First-principles data

Al7PSb6 (I-4m2, #119), Zn_Al (site 1 of 4), sublattice concentration 1/14; B3PW91 (remark: doubtful); net spin moment of the cell: 0.000 μB; largest spin moment on one atom: 0.000 μB
tribarium silicate (I4/mcm, #140), Au_Si, sublattice concentration 1/4; PBEsol; net spin moment of the cell: 1 μB; largest spin moment on one atom: 0.213 μB
Li2BF5 (I41/amd, #141), Vac_F[0] (4-fold site), calculated in a cell of 32 atoms; LAK; net spin moment of the cell: 1 μB; largest spin moment on one atom: 0.038 μB
PbCl2-type europous chloride, Cl_i[0], calculated in a cell of 24 atoms; PBEsol; net spin moment of the cell: 55 μB; largest spin moment on one atom: 6.822 μB
KLuO2 (R-3m, #166), Vac_Lu[0], calculated in a cell of 28 atoms; PBEsol; net spin moment of the cell: 2.988 μB; largest spin moment on one atom: 0.250 μB
LuH2O2Cl (Pnma), N substituting for O (site 1 of 2), 1 in 16; PBEsol+D3(BJ); net spin moment of the cell: 1 μB; largest spin moment on one atom: 0.704 μB
C54 RuAl2, Fe_Al, sublattice concentration 1/32; r2SCAN+rVV10; net spin moment of the cell: 4.926 μB; largest spin moment on one atom: 3.386 μB
Cd2Zn3S2Te3 (Cm, #8), Ga_Cd (next to 4 Te), sublattice concentration 1/6; PBEsol+D3(BJ) (remark: doubtful); net spin moment of the cell: 0.225 μB; largest spin moment on one atom: 0.033 μB
Hf2VSnS8 (P2/m), neutral S vacancy (next to 1 Hf and 2 V), 36-atom cell; r2SCAN; net spin moment of the cell: 5 μB; largest spin moment on one atom: 1.861 μB
V6WO12 (R-3), neutral W-on-V antisite, 38-atom cell; r2SCAN+D3(BJ)-ATM; net spin moment of the cell: 22.99 μB; largest spin moment on one atom: 1.662 μB
wolframite-type magnesium molybdate, Sb_Mo, sublattice concentration 1/4; mTASK; net spin moment of the cell: 1.002 μB; largest spin moment on one atom: 0.342 μB
Li4NbFe3O12 (P2, #3), Ru_Fe (site 2 of 3), sublattice concentration 1/6; r2SCAN (remark: not the ground state); net spin moment of the cell: 18 μB; largest spin moment on one atom: 2.383 μB
elemental silicon (Ia-3, #206), Cr_Si, sublattice concentration 1/64; PBEsol (remark: doubtful: the moment doesn't fit the electron count, so bands are partly filled on this k-mesh); net spin moment of the cell: 2.25 μB; largest spin moment on one atom: 2.097 μB
anorpiment (arsenious sulfide), Br_S (site 5 of 6), sublattice concentration 1/24; r2SCAN+D3(BJ); net spin moment of the cell: 1 μB; largest spin moment on one atom: 0.289 μB
potassium metatitanate (Cmcm, #63), vanadium atom occupying a titanium lattice site, sublattice concentration 1/6; r2SCAN; net spin moment of the cell: 1 μB; largest spin moment on one atom: 0.760 μB
HFeO2 (P1), neutral O interstitial, 32-atom cell; optB88-vdW; net spin moment of the cell: 0.000 μB; largest spin moment on one atom: 3.654 μB
zinc selenogallate (P-42m, #111), Ge_Ga, sublattice concentration 1/8; PBEsol+D3 (remark: doubtful); net spin moment of the cell: 0.009 μB; largest spin moment on one atom: 0.001 μB
potassium calcium trichloride (Cmcm, #63), Vac_Cl[0] (site 1 of 2), calculated in a cell of 30 atoms; PBEsol; net spin moment of the cell: 1 μB; largest spin moment on one atom: 0.059 μB
Sr2RuAgO6 (R3, #146), Eu_Sr (6-fold site), sublattice concentration 1/8; HSE06; net spin moment of the cell: 11 μB; largest spin moment on one atom: 5.925 μB
Cs3MnCl5 (I4/mcm, #140), Vac_Cs[0] (10-fold site), calculated in a cell of 36 atoms; r2SCAN; net spin moment of the cell: 19 μB; largest spin moment on one atom: 4.347 μB
Zn2InPN4 (Pmn21), Hg substituting for In, 1 in 4; r2SCAN+D3(BJ)-ATM; net spin moment of the cell: 0.928 μB; largest spin moment on one atom: 0.132 μB
TiSi3O8 (C2), neutral Si vacancy (site 1 of 2), 24-atom cell; TASK; net spin moment of the cell: 2 μB; largest spin moment on one atom: 0.759 μB
rhombohedral Bi2Se3 (R-3m), Gd substituting for Bi, 1 in 14; r2SCAN+D3(BJ); net spin moment of the cell: 7 μB; largest spin moment on one atom: 7.025 μB
rubidium copper trichloride (C2/c, #15), Vac_Rb[0], calculated in a cell of 40 atoms; r2SCAN (remark: doubtful: the moment doesn't fit the electron count, so bands are partly filled on this k-mesh); net spin moment of the cell: 7.653 μB; largest spin moment on one atom: 0.664 μB
In2Ga3AsSb4 (Cm, #8), Vac_Ga[0] (site 3 of 3), calculated in a cell of 30 atoms; optPBE-vdW (remark: doubtful: the moment doesn't fit the electron count, so bands are partly filled on this k-mesh); net spin moment of the cell: 0.556 μB; largest spin moment on one atom: 0.057 μB
Rb2OsF2Br4 (C2/m, #12), O_F, sublattice concentration 1/8; r2SCAN; net spin moment of the cell: 7 μB; largest spin moment on one atom: 1.145 μB
wolframite-type scandium orthotantalate, Cd_Sc, sublattice concentration 1/4; DD-PBE0; net spin moment of the cell: 1 μB; largest spin moment on one atom: 0.223 μB
Na2ScAgCl6 (R3, #146), Cl_i[0], calculated in a cell of 30 atoms; PBEsol; net spin moment of the cell: 1 μB; largest spin moment on one atom: 0.232 μB
SrAlVO5 (C2/c, #15), Va_V[0], calculated in a cell of 32 atoms; PBEsol; net spin moment of the cell: 1 μB; largest spin moment on one atom: 0.399 μB
InAlAsSb (R3m), neutral Al vacancy, 28-atom cell; r2SCAN (remark: doubtful: the moment doesn't fit the electron count, so bands are partly filled on this k-mesh); net spin moment of the cell: 1.517 μB; largest spin moment on one atom: 0.127 μB
Ga3P2As (C2/m, #12), Vac_Ga[0] (next to 1 Ga and 3 P), calculated in a cell of 36 atoms; MS0 (remark: doubtful: the moment doesn't fit the electron count, so bands are partly filled on this k-mesh); net spin moment of the cell: 0.510 μB; largest spin moment on one atom: 0.064 μB
Zr3Ge2SiN8 (Imm2, #44), Vac_N[0] (next to 1 Ge and 3 Zr), calculated in a cell of 28 atoms; HISS (remark: doubtful); net spin moment of the cell: 0.500 μB; largest spin moment on one atom: 0.046 μB